Formula; Space group; Functional; Result
Co4Rh5; I4/mmm; r2SCAN; site moments (Co) 2.18 μB
V3Mn4Ge; Pmmm; r2SCAN; site moments (Ge) -0.06 μB